Simulation summary

[HISS] MAX-phase V₂GaC(101̄0) surface, 10.0 Å film (remark: doubtful: it includes the strain energy of another functional's geometry): specific surface energy = 3.27 J/m²
[HISS] InNbO₃, neutral Nb-site vacancy in a sheet, 30-atom cell (remark: doubtful): CBM depth below vacuum = 4.13 eV
[DFT-r2SCAN] ZnMnAsO (P4mm), neutral O vacancy, 32-atom cell, from the pure elements: formation energy = 3.55 eV
[HSE12] Rb₃HCl₂(112̄0) surface (P3̄m1), 9.0 Å film: ionization energy = 4.66 eV